formula	symmetry	functional	result
KYMgCl6	P-31c	r²SCAN+rVV10	magnesium electric field gradient (Vzz) -0.089 ×10²¹ V/m²; electric field gradient asymmetry η at the magnesium nucleus 0.00; magnitude of CQ(Mg) 0.426 MHz; highest ν_NQR(Mg) 0.128 MHz; chlorine electric field gradient (Vzz) -4.32 ×10²¹ V/m²; electric field gradient asymmetry η at the chlorine nucleus 0.41
Hf2ZrInC	P4/mmm	r2SCAN	carbon electric field gradient (Vzz) 0.08 ×10²¹ V/m²; electric field gradient asymmetry η at the carbon nucleus 0.00
Y2RuGe	P21/m	r2SCAN	ruthenium electric field gradient (Vzz) -13.7 ×10²¹ V/m²; electric field gradient asymmetry η at the ruthenium nucleus 0.41; magnitude of CQ(Ru) 153 MHz; highest ν_NQR(Ru) 44.4 MHz; germanium electric field gradient (Vzz) -2.82 ×10²¹ V/m²; electric field gradient asymmetry η at the germanium nucleus 0.91
ScRh6Ir	Fm-3m	r2SCAN	scandium electric field gradient (Vzz) 0.00 ×10²¹ V/m²; rhodium electric field gradient (Vzz) -1.84 ×10²¹ V/m²; electric field gradient asymmetry η at the rhodium nucleus 0.74; iridium electric field gradient (Vzz) 0.00 ×10²¹ V/m²
BaAgTeCl	P4/nmm	r²SCAN+rVV10	tellurium electric field gradient (Vzz) -3.56 ×10²¹ V/m²; electric field gradient asymmetry η at the tellurium nucleus 0.00; chlorine electric field gradient (Vzz) 3.39 ×10²¹ V/m²; electric field gradient asymmetry η at the chlorine nucleus 0.00; magnitude of CQ(Cl) 6.71 MHz; highest ν_NQR(Cl) 3.35 MHz
LaPtSi	P-6m2	r2SCAN	lanthanum electric field gradient (Vzz) -11.8 ×10²¹ V/m²; electric field gradient asymmetry η at the lanthanum nucleus 0.00; magnitude of CQ(La) 59.0 MHz; highest ν_NQR(La) 12.6 MHz; silicon electric field gradient (Vzz) 0.50 ×10²¹ V/m²; electric field gradient asymmetry η at the silicon nucleus 0.00
CaS2O6	R3	r²SCAN+rVV10	calcium electric field gradient (Vzz) -1.16 ×10²¹ V/m²; electric field gradient asymmetry η at the calcium nucleus 0.00; magnitude of CQ(Ca) 1.15 MHz; highest ν_NQR(Ca) 0.246 MHz
BaZn2Ti2O7	Imm2	r2SCAN	barium electric field gradient (Vzz) -6.28 ×10²¹ V/m²; electric field gradient asymmetry η at the barium nucleus 0.49; magnitude of CQ(Ba) 35.8 MHz; highest ν_NQR(Ba) 18.6 MHz; zinc electric field gradient (Vzz) -3.71 ×10²¹ V/m²; electric field gradient asymmetry η at the zinc nucleus 0.60
Sm2O2(CN2)	P-3m1	r2SCAN	carbon electric field gradient (Vzz) -4.17 ×10²¹ V/m²; electric field gradient asymmetry η at the carbon nucleus 0.00; oxygen electric field gradient (Vzz) -0.56 ×10²¹ V/m²; electric field gradient asymmetry η at the oxygen nucleus 0.00; magnitude of CQ(O) 0.348 MHz; highest ν_NQR(O) 0.104 MHz
MnAlCm3S7	P63	r2SCAN	manganese electric field gradient (Vzz) -0.28 ×10²¹ V/m²; electric field gradient asymmetry η at the manganese nucleus 0.02; magnitude of CQ(Mn) 2.27 MHz; highest ν_NQR(Mn) 0.682 MHz; aluminum electric field gradient (Vzz) -0.24 ×10²¹ V/m²; electric field gradient asymmetry η at the aluminum nucleus 0.04
CaAu2Al	Pnma	r2SCAN	calcium electric field gradient (Vzz) -1.27 ×10²¹ V/m²; electric field gradient asymmetry η at the calcium nucleus 0.17; magnitude of CQ(Ca) 1.25 MHz; highest ν_NQR(Ca) 0.268 MHz; aluminum electric field gradient (Vzz) 2.11 ×10²¹ V/m²; electric field gradient asymmetry η at the aluminum nucleus 0.06
Pd2AgTl	P4/mmm	r2SCAN	palladium electric field gradient (Vzz) -5.50 ×10²¹ V/m²; electric field gradient asymmetry η at the palladium nucleus 0.43; magnitude of CQ(Pd) 87.8 MHz; highest ν_NQR(Pd) 25.5 MHz; silver electric field gradient (Vzz) -5.51 ×10²¹ V/m²; electric field gradient asymmetry η at the silver nucleus 0.00
Pd4TlSb2As	Imm2	r2SCAN	arsenic electric field gradient (Vzz) -3.75 ×10²¹ V/m²; electric field gradient asymmetry η at the arsenic nucleus 0.02; magnitude of CQ(As) 28.2 MHz; highest ν_NQR(As) 14.1 MHz
CaNi	P63/mmc	r²SCAN+rVV10	calcium electric field gradient (Vzz) -1.05 ×10²¹ V/m²; electric field gradient asymmetry η at the calcium nucleus 0.00; magnitude of CQ(Ca) 1.04 MHz; highest ν_NQR(Ca) 0.222 MHz
SnP7	P21/c	r2SCAN	tin electric field gradient (Vzz) -15.2 ×10²¹ V/m²; electric field gradient asymmetry η at the tin nucleus 0.14
La6GeSe4	Cmcm	r²SCAN+rVV10	germanium electric field gradient (Vzz) -7.19 ×10²¹ V/m²; electric field gradient asymmetry η at the germanium nucleus 0.73; magnitude of CQ(Ge) 34.1 MHz; highest ν_NQR(Ge) 5.43 MHz